[SevenNet-l3i5 (machine-learned potential)] AuO₂Sb (R-3m, no. 166): lowest ω_opt(Γ) (< 0 if imaginary) = -205.9 cm^-1
[r²SCAN+rVV10] C₁₂H₄I₄O₂S₄ (P-1, no. 2), P = 2 GPa: lowest ω_opt(Γ) (< 0 if imaginary) = 45.84 cm^-1
[HSE06 hybrid DFT] SrLi2Cu (Cmcm): lowest ω_opt(Γ) (< 0 if imaginary) = 52.23 cm^-1
[DFT (PBEsol)] C₂GaSnV₄ (P-6m2, no. 187): lowest ω_opt(Γ) (< 0 if imaginary) = 85.01 cm^-1
[DFT (PBEsol)] Cd2SnGeP2Sb2 (C2): lowest ω_opt(Γ) (< 0 if imaginary) = 40.22 cm^-1
[HSE06 hybrid DFT] AlLa₁₂Sn₃ (P4/mmm, no. 123): lowest ω_opt(Γ) (< 0 if imaginary) = 26.87 cm^-1
[r²SCAN+D3(BJ)] C₁₂H₁₆Cl₄N₂O₆Pt (P-1, no. 2), P = 8 GPa: lowest ω_opt(Γ) (< 0 if imaginary) = 65.80 cm^-1
[SevenNet-0 (machine-learned potential)] LuCuP2 (P4/nmm): lowest ω_opt(Γ) (< 0 if imaginary) = -149.2 cm^-1
[PET-OMat-S (machine-learned potential)] As₂CoRh (Pmn2₁, no. 31): lowest ω_opt(Γ) (< 0 if imaginary) = 83.62 cm^-1
[SevenNet-0 (machine-learned potential)] Nb₂O₉SiY₂ (C2/m, no. 12): lowest ω_opt(Γ) (< 0 if imaginary) = 52.82 cm^-1
[PET-OMAD-S (machine-learned potential)] Ag₄Ba₂InSn₃ (P-4m2, no. 115): lowest ω_opt(Γ) (< 0 if imaginary) = 21.75 cm^-1
[MACE-MPA-0 (machine-learned potential)] CuGe₂MnSr (I-4m2, no. 119): lowest ω_opt(Γ) (< 0 if imaginary) = 79.54 cm^-1
[MACE-MPA-0 (machine-learned potential)] AgNiRu₃ (Cm, no. 8): lowest ω_opt(Γ) (< 0 if imaginary) = 102.1 cm^-1
[DFT (PBEsol)] YPd5Se (P4/mmm): lowest ω_opt(Γ) (< 0 if imaginary) = 99.26 cm^-1, 589 nm reflectivity = 54.79 %, optical constant n at 193 nm = 1.401, extinction coefficient k at 193 nm = 1.670
[MACE-MPA-0 (machine-learned potential)] Pt₇Zr (I4/mmm, no. 139): lowest ω_opt(Γ) (< 0 if imaginary) = 73.00 cm^-1
[DFT (PBEsol)] Fe₇Pd₉ (I4/mmm, no. 139) (remark: not the ground state): lowest ω_opt(Γ) (< 0 if imaginary) = 85.50 cm^-1